Task: estimate the r²SCAN-D4/SMD//B3LYP-D4 result for the breaking of the Si-O bond in a cluster model of SiO₂, Si(OSiH₃)(OH)₂-OSiH₃, on reaction with H₃PO₄ in the aqueous phase (3 further explicit waters, etchant at 1 mol/L, an alternative to the lowest path found, associative path) (remark: this method missed its lab check).
Answer: Gibbs energy of activation at 25 °C taken as the largest increase from the reactants or any preceding minimum 69.3 kJ mol⁻¹

Task: estimate the ωB97M-V/SMD//B3LYP-D4 result for the aqueous cleavage of the Si-Si bond of Si(SiH3)(OH)F-SiH3 (a cluster model of silicon) by HF (3 further explicit waters, etchant at 1 mol/L, associative path) (remark: this method missed its lab check).
Answer: Gibbs energy of activation at 25 °C taken as the largest increase from the reactants or any preceding minimum 74.7 kJ mol⁻¹, common logarithm of the transition-state theory (TST) rate per bond per second in 1 molar etchant at 25 °C -0.3 and log10 of the dilute-limit bimolecular TST rate constant per bond in M⁻¹ s⁻¹ at 25 °C -0.3

Task: estimate the ωB97M-V/SMD//B3LYP-D4 result for the reaction of water with SiF₃–CH(SiH₃)₂ (model compound for SiC or SiCO) that cleaves the Si–C linkage in aqueous solution (3 further explicit waters, in pure water, associative path) (remark: this method missed its lab check).
Answer: Gibbs energy of activation at 25 °C taken as the largest increase from the reactants or any preceding minimum 143.6 kJ mol⁻¹ and base-10 logarithm of the per-bond Eyring rate (s⁻¹) in neat water at 25 °C -12.4

Task: estimate the LC-ωPBE-D3(BJ)/SMD//B3LYP-D4 result for water attack facilitated by H₃PO₄(aq) on the SiN_x model cluster Si(NH₂)₂F-NHSiH₃ with rupture of the Si–N bond (3 further explicit waters, etchant at 1 mol/L, an alternative to the lowest path found, associative path) (remark: this method missed its lab check; ωB97M-V's Si-N barriers are far below those from measured etch rates).
Answer: Gibbs energy of activation at 25 °C taken as the largest increase from the reactants or any preceding minimum 99.9 kJ mol⁻¹

Task: estimate the ωB97M-V/C-PCM//B3LYP-D4 result for aqueous-phase rupture of the Ta–O linkage in TaO(OH)₂-OTaO(OH)₂, a cluster mimicking Ta₂O₅, by HF₂⁻ in the presence of NH₄⁺ (3 further explicit waters, etchant at 1 mol/L, its parts already together, a path on which the metal first binds the new group) (remark: this method missed its lab check; rough, as its top isn't a saddle; the metal has fewer neighbors than in many solids, so may react far more easily than its film; the metal may hold too few waters; ωB97M-V's barriers on metals are below measured ones; forms with a further bridge, which can be much lower, were left out).
Answer: Gibbs energy of activation at 25 °C taken as the largest increase from the reactants or any preceding minimum 78.8 kJ mol⁻¹ and log10 of the per-bond transition state theory rate in s⁻¹ at 25 °C with 1 M preformed etchant complex -1.0

Task: estimate the r²SCAN-D4/SMD//B3LYP-D4 result for the aqueous cleavage of the Si-O bond of SiH(OH)2-OSiH3 (a cluster model of hydrogen silsesquioxane) by H3PO4 (3 further explicit waters, etchant at 1 mol/L, an alternative to the lowest path found, associative path) (remark: this method missed its lab check).
Answer: Gibbs energy of activation at 25 °C taken as the largest increase from the reactants or any preceding minimum 58.3 kJ mol⁻¹

Q: What does ωB97M-V/C-PCM//B3LYP-D4 give for the reaction Si(SiH₃)F₂-SiH₃ + F⁻ (Si-Si cleavage, aqueous, Si cluster model) (3 further explicit waters, etchant at 1 mol/L, associative path) (remark: this method missed its lab check)?
A: The Gibbs energy of activation at 25 °C taken as the largest increase from the reactants or any preceding minimum is 55.6 kJ mol⁻¹ and the common logarithm of the transition-state theory (TST) rate per bond per second in 1 molar etchant at 25 °C is 3.1.

Task: estimate the ωB97M-V/C-PCM//B3LYP-D4 result for aqueous-phase rupture of the Si–O linkage in Si(OH)₂F-OSiH₃, a cluster mimicking SiO₂, by HF₂⁻ in the presence of NH₄⁺ (3 further explicit waters, etchant at 1 mol/L, its parts already together, associative path) (remark: this method missed its lab check).
Answer: Gibbs energy of activation at 25 °C taken as the largest increase from the reactants or any preceding minimum 39.7 kJ mol⁻¹ and log10 of the per-bond transition state theory rate in s⁻¹ at 25 °C with 1 M preformed etchant complex 5.8

Q: What does r²SCAN-D4/SMD//B3LYP-D4 give for the H₂PO₄⁻-assisted Si–O hydrolysis step in the aqueous etching of SiO₂ (modeled by the SiF₃-OSi(OH)₃ cluster) (3 further explicit waters, etchant at 1 mol/L, associative path) (remark: this method missed its lab check; a lower path may exist)?
A: The Gibbs energy of activation at 25 °C taken as the largest increase from the reactants or any preceding minimum is 49.7 kJ mol⁻¹ and the common logarithm of the transition-state theory (TST) rate per bond per second in 1 molar etchant at 25 °C is 4.1.

Task: estimate the ωB97M-V/C-PCM//B3LYP-D4 result for the Ge(GeH₃)₂(OH)-H + H₂O₂ reaction (Ge–H oxidation, aqueous, Ge cluster model) (3 further explicit waters, etchant at 1 mol/L, one-step oxidation) (remark: this method missed its lab check; B3LYP-D4 and ωB97M-V disagree, so the saddle may be misplaced; probably too high, as this functional overestimates saddles with a long O-O bond; ωB97M-V's barriers for Ge and SiGe are far above those from measured etch rates).
Answer: Gibbs energy of activation at 25 °C taken as the largest increase from the reactants or any preceding minimum 158.0 kJ mol⁻¹ and common logarithm of the transition-state theory (TST) rate per bond per second in 1 molar etchant at 25 °C -14.9

Q: What does ωB97M-V/C-PCM//B3LYP-D4 give for the aqueous oxidation of the Si-Si bond of Si(OH)3-SiH3 (a cluster model of silicon) by HOCl (3 further explicit waters, etchant at 1 mol/L, an alternative to the lowest path found, multistep oxidation) (remark: this method missed its lab check)?
A: The Gibbs energy of activation at 25 °C taken as the largest increase from the reactants or any preceding minimum is 86.6 kJ mol⁻¹.

Q: What does ωB97M-V/SMD//B3LYP-D4 give for H₃PO₄-facilitated water attack on cluster-modeled SiCN (Si(CH₃)₃-NHSiH₃) with Si-N bond rupture in an aqueous medium (3 further explicit waters, etchant at 1 mol/L, an alternative to the lowest path found, associative path) (remark: this method missed its lab check; ωB97M-V's Si-N barriers are far below those from measured etch rates)?
A: The Gibbs energy of activation at 25 °C taken as the largest increase from the reactants or any preceding minimum is 49.7 kJ mol⁻¹.

Task: estimate the r²SCAN-D4/SMD//B3LYP-D4 result for the aqueous oxidation of the Ge-Si bond of Ge(SiH3)F2-SiH3 (a cluster model of SiGe) by peracetic acid (3 further explicit waters, etchant at 1 mol/L, multistep oxidation) (remark: this method missed its lab check; ωB97M-V's barriers for Ge and SiGe are far above those from measured etch rates).
Answer: Gibbs energy of activation at 25 °C taken as the largest increase from the reactants or any preceding minimum 61.3 kJ mol⁻¹ and common logarithm of the transition-state theory (TST) rate per bond per second in 1 molar etchant at 25 °C 2.1

Task: estimate the ωB97M-V/SMD//B3LYP-D4 result for the aqueous oxidation of the Ge-Si bond of Ge(SiH3)(OH)2-SiH3 (a cluster model of SiGe) by HO2⁻ (no further explicit waters, etchant at 1 mol/L, multistep oxidation) (remark: this method missed its lab check; with so few waters the separated reactants lie too high, so the etchant seems too reactive; ωB97M-V's barriers for Ge and SiGe are far above those from measured etch rates).
Answer: Gibbs energy of activation at 25 °C taken as the largest increase from the reactants or any preceding minimum 36.9 kJ mol⁻¹ and common logarithm of the transition-state theory (TST) rate per bond per second in 1 molar etchant at 25 °C 6.3

Task: estimate the LC-ωPBE-D3(BJ)/SMD//B3LYP-D4 result for the aqueous cleavage of the Si-N bond of Si(NH2)3-NHBH2 (a cluster model of SiBN) by HF2⁻ (3 further explicit waters, etchant at 1 mol/L, associative path) (remark: this method missed its lab check; probably overstates the barrier, as another protonated group would leave first; a lower path may exist; ωB97M-V's Si-N barriers are far below those from measured etch rates).
Answer: Gibbs energy of activation at 25 °C taken as the largest increase from the reactants or any preceding minimum 94.7 kJ mol⁻¹ and common logarithm of the transition-state theory (TST) rate per bond per second in 1 molar etchant at 25 °C -3.8

Q: What does ωB97M-V/C-PCM//B3LYP-D4 give for HF₂⁻-mediated cleavage of the Si–O bond of Si(OH)₂-O in cyclic Si(OH)₂O(SiH₂O)₂, a molecular model of strained SiO₂, in water (3 further explicit waters, etchant at 1 mol/L, associative path) (remark: this method missed its lab check)?
A: The Gibbs energy of activation at 25 °C taken as the largest increase from the reactants or any preceding minimum is 40.8 kJ mol⁻¹ and the common logarithm of the transition-state theory (TST) rate per bond per second in 1 molar etchant at 25 °C is 5.6.

Q: What does LC-ωPBE-D3(BJ)/SMD//B3LYP-D4 give for the aqueous cleavage of the Si-N bond of Si(OH)2-NH in the ring Si(OH)2NH(SiH2NH)2 (a cluster model of silicon nitride) by water (3 further explicit waters, in pure water, direct path with no adduct) (remark: this method missed its lab check; ωB97M-V's Si-N barriers are far below those from measured etch rates)?
A: The Gibbs energy of activation at 25 °C taken as the largest increase from the reactants or any preceding minimum is 94.7 kJ mol⁻¹ and the base-10 logarithm of the per-bond Eyring rate (s⁻¹) in neat water at 25 °C is -3.8.

Task: estimate the ωB97M-V/C-PCM//B3LYP-D4 result for the wet-etch step in which aqueous H₂O₂ breaks the Ga-O bond of the Ga₂O₃ cluster model GaF₂(H₂O)-OGa(OH)₂(H₂O) while keeping its own O-O bond (3 further explicit waters, etchant at 1 mol/L, a path on which the metal first binds the new group) (remark: this method missed its lab check; the metal has fewer neighbors than in many solids, so may react far more easily than its film; the metal may hold too few waters; ωB97M-V's barriers on metals are below measured ones; forms with a further bridge, which can be much lower, were left out).
Answer: Gibbs energy of activation at 25 °C taken as the largest increase from the reactants or any preceding minimum 54.4 kJ mol⁻¹ and common logarithm of the transition-state theory (TST) rate per bond per second in 1 molar etchant at 25 °C 3.3

Task: estimate the PBE0-D3(BJ)/SMD//B3LYP-D4 result for the aqueous cleavage of the Si-Si bond of Si(SiH3)(OH)F-SiH3 (a cluster model of silicon) by water (3 further explicit waters, in pure water, associative path) (remark: this method missed its lab check).
Answer: Gibbs energy of activation at 25 °C taken as the largest increase from the reactants or any preceding minimum 79.0 kJ mol⁻¹ and base-10 logarithm of the per-bond Eyring rate (s⁻¹) in neat water at 25 °C -1.1

Q: What does ωB97M-V/SMD//B3LYP-D4 give for the aqueous cleavage of the Si-Si bond of Si(SiH3)2(OH)-SiH3 (a cluster model of silicon) by water (1 further explicit water, in pure water, direct path with no adduct) (remark: this method missed its lab check)?
A: The Gibbs energy of activation at 25 °C taken as the largest increase from the reactants or any preceding minimum is 130.4 kJ mol⁻¹ and the base-10 logarithm of the per-bond Eyring rate (s⁻¹) in neat water at 25 °C is -10.1.

Task: estimate the PBE0-D3(BJ)/SMD//B3LYP-D4 result for Si–N bond cleavage by HF together with H₃O⁺ in the silicon nitride cluster model SiF₃-NHSiH₃ in aqueous solution (3 further explicit waters, etchant at 1 mol/L, its parts already together, an alternative to the lowest path found, associative path) (remark: this method missed its lab check; rough, as a constrained structure stands in for a saddle; the vibrations don't confirm a saddle; a structure keeps a stray imaginary mode; ωB97M-V's Si-N barriers are far below those from measured etch rates).
Answer: Gibbs energy of activation at 25 °C taken as the largest increase from the reactants or any preceding minimum 57.9 kJ mol⁻¹

Q: What does r²SCAN-D4/SMD//B3LYP-D4 give for the aqueous cleavage of the Si-N bond of Si(NHSiH3)3-NH2 (a cluster model of silicon nitride) by water (helped by NH4⁺) (3 further explicit waters, etchant at 1 mol/L, associative path) (remark: this method missed its lab check; the vibrations don't confirm a saddle; ωB97M-V's Si-N barriers are far below those from measured etch rates)?
A: The Gibbs energy of activation at 25 °C taken as the largest increase from the reactants or any preceding minimum is 54.7 kJ mol⁻¹ and the common logarithm of the transition-state theory (TST) rate per bond per second in 1 molar etchant at 25 °C is 3.2.

Q: What does r²SCAN-D4/SMD//B3LYP-D4 give for Si(SiH₃)(OH)₂-SiH₃ + OH⁻ + N(CH₃)₄⁺ (aqueous Si–Si cleavage, Si cluster model) (3 further explicit waters, etchant at 1 mol/L, its parts already together, associative path) (remark: this method missed its lab check)?
A: The Gibbs energy of activation at 25 °C taken as the largest increase from the reactants or any preceding minimum is 57.8 kJ mol⁻¹ and the log10 of the per-bond transition state theory rate in s⁻¹ at 25 °C with 1 M preformed etchant complex is 2.7.

Q: What does LC-ωPBE-D3(BJ)/SMD//B3LYP-D4 give for the aqueous reaction of H₂SO₄ with B(OH)₂-OSi(OH)₃ (a model cluster for borosilicate glass) that breaks the B–O bond (3 further explicit waters, etchant at 1 mol/L, its parts already together, associative path) (remark: this method missed its lab check)?
A: The Gibbs energy of activation at 25 °C taken as the largest increase from the reactants or any preceding minimum is 61.9 kJ mol⁻¹ and the log10 of the per-bond transition state theory rate in s⁻¹ at 25 °C with 1 M preformed etchant complex is 2.0.